Relaxed structures from a DFT study of Si on Al's site next to Sr on La's site in LaAlO3 (R-3c)

They can include metastable forms, forms that only their symmetry keeps from distorting, and reference structures, such as a clean host or a free molecule. Many lattices were held, and may come from another functional. Learned potentials proposed many of the starting structures, and made any amorphous part.

A supercell with the defect (31 Al, 31 La, 96 O, 1 Si and 1 Sr atoms), relaxed in r2SCAN:
160
Lattice="0 0 -13.1112 0 -12.3987 4.3704 -10.7376 6.1994 4.3704" pbc="T T T"
O -1.323 -0.649 -12.068
Al -2.683 -1.544 -10.928
O -0.162 -4.649 -9.832
O -1.262 -2.186 -9.845
O -2.824 -0.023 -9.82
La -0.019 0.01 -9.825
Al -2.678 -7.766 -8.736
Al -0.002 -3.097 -8.746
O -1.383 -8.62 -7.651
O -2.527 -6.19 -7.658
O -5.207 -1.543 -7.655
La -2.688 -1.544 -7.652
O -7.91 3.123 -7.657
La -5.363 3.095 -7.655
O -9.519 5.332 -7.703
O -4.112 -8.37 -7.646
La -0.006 -6.211 -7.648
O -4.108 -4.005 -7.644
O -6.792 -3.728 -7.644
O -1.422 -3.727 -7.645
O -6.793 0.648 -7.646
O -1.422 0.638 -7.643
O -9.472 0.917 -7.644
O -4.102 0.912 -7.644
Al -0.017 -9.296 -6.556
Al -2.685 -4.65 -6.556
Al -5.369 0.001 -6.559
Al 0 0 -6.558
La -2.685 -7.766 -5.475
O -0.148 -7.75 -5.454
O -5.534 -7.746 -5.461
O -3.954 -5.566 -5.47
O -6.656 -5.288 -5.455
O -1.263 -5.29 -5.466
O -8.227 -3.116 -5.458
La -5.364 -3.099 -5.465
La 0 -3.105 -5.467
O -6.637 -0.924 -5.474
O -1.258 -0.923 -5.463
O -9.32 -0.643 -5.461
O -3.946 -0.638 -5.46
La -8.055 1.548 -5.462
O -5.535 1.546 -5.461
O -9.326 3.744 -5.49
O -1.24 -10.204 -5.446
O -3.97 -9.931 -5.432
O -2.841 -3.106 -5.446
Al -2.682 -10.848 -4.387
Al -5.37 -6.2 -4.371
Al -8.055 -1.557 -4.373
Al -2.681 -1.547 -4.364
Al -5.369 3.1 -4.37
O -2.519 -9.297 -3.277
La -0.003 -9.298 -3.281
O -4.109 -7.111 -3.278
O -6.8 -6.83 -3.273
O -1.42 -6.833 -3.272
O -10.574 -4.725 -3.333
La -2.682 -4.65 -3.279
La -8.043 -4.642 -3.272
O -5.205 -4.646 -3.285
O -6.786 -2.461 -3.281
O -1.415 -2.446 -3.253
O -9.472 -2.215 -3.28
O -4.102 -2.178 -3.27
O -7.9 -0.004 -3.286
La -5.371 0.004 -3.275
O -2.511 0.008 -3.275
O -9.471 2.194 -3.287
O -4.1 2.19 -3.287
O -6.79 2.464 -3.274
La -8.051 4.645 -3.274
O -10.572 4.654 -3.287
Al -8.048 -7.746 -2.182
Al -2.684 -7.749 -2.187
Al -5.365 -3.099 -2.185
Al -8.054 1.548 -2.187
Al -2.691 1.548 -2.177
O -0.16 -10.853 -1.085
La -2.686 -10.846 -1.096
O -3.95 -8.66 -1.098
O -6.636 -8.386 -1.089
O -1.265 -8.389 -1.082
O -8.229 -6.207 -1.102
La -5.362 -6.202 -1.09
O -2.84 -6.192 -1.096
La -0.001 -6.2 -1.095
O -6.632 -4.024 -1.1
O -1.253 -3.991 -1.088
O -9.319 -3.755 -1.121
O -3.943 -3.737 -1.095
O -5.529 -1.557 -1.085
La -8.053 -1.55 -1.092
La -2.7 -1.539 -1.087
O -9.317 0.634 -1.099
O -3.957 0.626 -1.128
O -6.635 0.903 -1.103
O -8.22 3.096 -1.086
La -5.352 3.089 -1.077
O -0.14 -1.485 -1.047
Al -8.058 -4.655 -0.007
Al -2.682 -4.643 0
Al -10.736 0 0
Al -5.356 0.01 0.002
Si -0.009 -0.001 0.003
Al -8.055 4.65 0.003
La -0.002 -12.396 1.078
O -1.408 -9.949 1.116
La -2.685 -7.753 1.099
O -5.207 -7.747 1.09
O -6.796 -5.569 1.088
O -1.418 -5.555 1.086
O -9.478 -5.281 1.091
O -4.106 -5.28 1.094
O -7.899 -3.101 1.081
La -5.369 -3.093 1.093
O -2.518 -3.087 1.088
La -0.006 -3.106 1.099
O -9.473 -0.909 1.098
O -4.089 -0.919 1.085
O -6.787 -0.647 1.092
La -8.034 1.545 1.088
O -10.58 1.555 1.087
O -5.273 1.552 1.088
Sr -2.696 1.555 1.098
O -6.798 3.751 1.099
O -9.483 4.022 1.103
Al -5.369 -6.203 2.186
Al -0.001 -6.199 2.183
Al -8.051 -1.55 2.185
Al -10.731 3.096 2.181
Al -5.36 3.091 2.18
O -1.189 -11.551 3.303
O -2.825 -9.298 3.257
La -0.018 -9.288 3.286
O -6.633 -7.115 3.282
O -1.268 -7.107 3.266
O -9.312 -6.836 3.276
O -3.947 -6.841 3.276
O -5.534 -4.654 3.281
La -2.687 -4.655 3.281
La -8.051 -4.649 3.274
O -9.312 -2.47 3.281
O -3.948 -2.471 3.27
O -6.631 -2.185 3.274
O -8.218 0.002 3.28
La -5.351 0.016 3.261
O -6.644 2.196 3.282
O -9.324 2.473 3.279
La -8.036 4.638 3.269
Al -10.735 -3.103 4.377
Al -5.369 -3.095 4.368
Al -8.056 1.555 4.37
O -7.91 -6.193 5.479
La -5.364 -6.204 5.461
O -9.476 -4.02 5.476
O -10.573 -1.549 5.46
La -8.05 -1.543 5.459
Al -8.054 -4.641 6.553
O -9.379 -5.597 7.695
